Simulation summary

formula & theory & remark & result \\
\hline
amorphous Si26Se74 & r²SCAN+rVV10 & a learned potential made the glass & mass density ρ$_{m}$ 3.477 g/cm³; modulus of elasticity 12.5 GPa; mean coordination number 2.52; average bond length 2.303 Å; formation energy per atom (E$_{form}$) -0.306 eV/atom \\
non-crystalline Al$_{0.44}$Hf$_{0.24}$La$_{0.21}$Y$_{0.11}$O$_{1.62}$ & r²SCAN+rVV10 & a learned potential made the glass & mass density ρ$_{m}$ 5.834 g/cm³; modulus of elasticity 119 GPa; mean coordination of the cations 5.69; average bond length 2.131 Å; formation energy per atom (E$_{form}$) -3.55 eV/atom \\
non-crystalline Zr$_{0.61}$Ta$_{0.26}$La$_{0.13}$O$_{2.065}$ & r²SCAN+rVV10 & a learned potential made the glass & mass density ρ$_{m}$ 6.386 g/cm³; modulus of elasticity 112 GPa; mean coordination of the cations 6.46; average bond length 2.152 Å; formation energy per atom (E$_{form}$) -3.51 eV/atom \\
a-SnO$_2$–In$_2$O$_3$–Ga$_2$O$_3$ (83.7 mol% SnO$_2$, 13.4 mol% In$_2$O$_3$, 2.9 mol% Ga$_2$O$_3$) & r²SCAN+rVV10 & a learned potential made the glass & mass density ρ$_{m}$ 6.548 g/cm³; modulus of elasticity 124 GPa; mean coordination of the cations 5.72; average bond length 2.076 Å; formation energy per atom (E$_{form}$) -1.77 eV/atom \\
non-crystalline As$_{8}$Ge$_{17}$Se$_{75}$ & r²SCAN+rVV10 & a learned potential made the glass & mass density ρ$_{m}$ 4.167 g/cm³; modulus of elasticity 12.8 GPa; mean coordination number 2.42; average bond length 2.383 Å; formation energy per atom (E$_{form}$) -0.0939 eV/atom \\
non-crystalline As$_{42}$Ge$_{24}$Te$_{34}$ & r²SCAN+rVV10 & a learned potential made the glass & mass density ρ$_{m}$ 5.176 g/cm³; modulus of elasticity 25.8 GPa; mean coordination number 2.93; average bond length 2.570 Å; formation energy per atom (E$_{form}$) 0.0853 eV/atom \\
non-crystalline Al$_{0.36}$Hf$_{0.34}$Zr$_{0.3}$O$_{1.82}$ & r²SCAN+rVV10 & a learned potential made the glass & mass density ρ$_{m}$ 6.315 g/cm³; modulus of elasticity 152 GPa; mean coordination of the cations 5.75; average bond length 2.029 Å; formation energy per atom (E$_{form}$) -3.54 eV/atom \\
a-Ir$_{22}$Ni$_{67}$Ta$_{11}$ & DFT (r2SCAN) & a learned potential made the glass & mass density ρ$_{m}$ 13.69 g/cm³; mean coordination number 12.0; average bond length 2.572 Å; formation energy per atom (E$_{form}$) -0.0336 eV/atom \\